Simulation summary

beta-silicon nitride, Os substituting for Si (Os<sub>Si</sub>), charge +2, spin 1, about Cs symmetry, nucleus: Si with 4 N at 1.71 to 1.79 Å, 3.1 Å from the atom with the most spin, mean of 2 alike; r2SCAN on HSE06 geometries (remark: the ground state is unsure; the isotropic part lacks core polarization); ²⁹Si a<sub>iso</sub>: -6.97 MHz; ²⁹Si dipolar hyperfine coupling T (A∥ = a<sub>iso</sub> + 2T): -0.94 MHz
4H-silicon carbide (space group P6<sub>3</sub>mc, no. 186), complex of vanadium substituting for Si and the Si vacancy, 4H polytype, charge -1, spin 1, on the hexagonal site of Si and the quasi-cubic site of Si, about Cs symmetry, nucleus: Si with 4 C at 1.84 to 1.90 Å, 1.84 Å from the atom with the most spin; hybrid DFT (HSE06) (remark: the isotropic part lacks core polarization); ²⁹Si a<sub>iso</sub>: 13.7 MHz; ²⁹Si dipolar hyperfine coupling T (A∥ = a<sub>iso</sub> + 2T): 0.17 MHz
quartz (silica) (space group P3<sub>2</sub>21, no. 154), complex of C substituting for Si and K at an interstitial site (C<sub>Si</sub>–K<sub>i</sub>), charge 0, spin 1/2, about C1 symmetry, nucleus: Si with 4 O at 1.60 to 1.64 Å, 2.67 Å from the atom with the most spin; r2SCAN on HSE06 geometries (remark: the isotropic part lacks core polarization); ²⁹Si a<sub>iso</sub>: -13.4 MHz; ²⁹Si dipolar hyperfine coupling T (A∥ = a<sub>iso</sub> + 2T): -1.86 MHz
silicon-I, complex of a substitutional Ge atom and Cu at an interstitial site (Ge<sub>Si</sub>–Cu<sub>i</sub>), charge 0, spin 1/2, about C2v symmetry, nucleus: Si with 4 Si at 2.35 Å, 4.77 Å from the atom with the most spin, mean of 2 alike; hybrid DFT (HSE06) (remark: probably depends on the cell's size; the isotropic part lacks core polarization); ²⁹Si a<sub>iso</sub>: -69.5 MHz; ²⁹Si dipolar hyperfine coupling T (A∥ = a<sub>iso</sub> + 2T): -2.19 MHz
zinc-blende Si<sub>0.5</sub>Ge<sub>0.5</sub> (space group F-43m, no. 216), complex of Ga substituting for Si and H at an interstitial site (Ga<sub>Si</sub>–H<sub>i</sub>), an ordered alloy, charge -1, spin 1/2, about Cs symmetry, nucleus: Si with 1 H at 1.58 Å and 3 Ge at 2.37 Å, with the most spin; PBEsol on HSE06 geometries (remark: this charge is never the stable one; probably depends on the cell's size; the isotropic part lacks core polarization); ²⁹Si a<sub>iso</sub>: -40.7 MHz; ²⁹Si dipolar hyperfine coupling T (A∥ = a<sub>iso</sub> + 2T): -12.2 MHz
HfSiO4 (space group I41/amd), P on Si's site next to Ti on Hf's site, charge -1, spin 1, about Cs symmetry, nucleus: Si with 4 O at 1.60 to 1.63 Å, 3.51 Å from the atom with the most spin; DD-PBE0 on HSE06 geometries (remark: the isotropic part lacks core polarization); ²⁹Si a<sub>iso</sub>: -4.30 MHz; ²⁹Si dipolar hyperfine coupling T (A∥ = a<sub>iso</sub> + 2T): -0.38 MHz
HfO2 (space group Pca21), Mg on Hf's site next to Si on Hf's site, charge -1, spin 1/2, about C1 symmetry, nucleus: Si with 6 O at 1.75 to 1.89 Å, part of the defect, 1.75 Å from the atom with the most spin; r2SCAN on HSE06 geometries (remark: this charge is never the stable one; the electron may be partly the host's own; the isotropic part lacks core polarization); ²⁹Si a<sub>iso</sub>: 31.8 MHz; ²⁹Si dipolar hyperfine coupling T (A∥ = a<sub>iso</sub> + 2T): -0.64 MHz
Si2N2O (space group Cmc21), Al on Si's site next to P on Si's site, charge +1, spin 1/2, about C1 symmetry, nucleus: Si with 1 O at 1.61 Å and 3 N at 1.70 to 1.77 Å, 1.77 Å from the atom with the most spin; DD-PBE0 on HSE06 geometries (remark: the isotropic part lacks core polarization); ²⁹Si a<sub>iso</sub>: 27.0 MHz; ²⁹Si dipolar hyperfine coupling T (A∥ = a<sub>iso</sub> + 2T): -0.22 MHz
c-indium oxide, complex of Mg substituting for In and Si substituting for In (Mg<sub>In</sub>–Si<sub>In</sub>), charge +1, spin 1/2, on the In site with 6 O at a mean 2.18 Å and the In site with 6 O at a mean 2.19 Å, about C1 symmetry, nucleus: Si with 4 O at 1.66 to 1.70 Å, part of the defect, 2.81 Å from the atom with the most spin; hybrid DFT (HSE06) (remark: a lower, rearranged state exists; the isotropic part lacks core polarization); ²⁹Si a<sub>iso</sub>: 3.29 MHz; ²⁹Si dipolar hyperfine coupling T (A∥ = a<sub>iso</sub> + 2T): -0.40 MHz
zircon (ZrSiO<sub>4</sub>), oxygen divacancy (V<sub>O</sub>–V<sub>O</sub>), charge -1, spin 1/2, about C2 symmetry, nucleus: Si with 3 O at 1.68 to 1.69 Å, 3.32 Å from the atom with the most spin, mean of 2 alike; hybrid DFT (HSE06) (remark: this charge is never the stable one; the isotropic part lacks core polarization); ²⁹Si a<sub>iso</sub>: 44.4 MHz; ²⁹Si dipolar hyperfine coupling T (A∥ = a<sub>iso</sub> + 2T): 1.54 MHz
ordered Hf<sub>0.5</sub>Zr<sub>0.5</sub>O<sub>2</sub> (space group Pc, no. 7), complex of Si substituting for Hf and W substituting for Hf (Si<sub>Hf</sub>–W<sub>Hf</sub>), polar orthorhombic phase, Hf and Zr in alternate (001) planes, charge 0, spin 1, about C1 symmetry, nucleus: Si with 4 O at 1.65 to 1.70 Å, part of the defect, 4.15 Å from the atom with the most spin; PBEsol on HSE06 geometries (remark: the isotropic part lacks core polarization); ²⁹Si a<sub>iso</sub>: -1.40 MHz; ²⁹Si dipolar hyperfine coupling T (A∥ = a<sub>iso</sub> + 2T): -0.28 MHz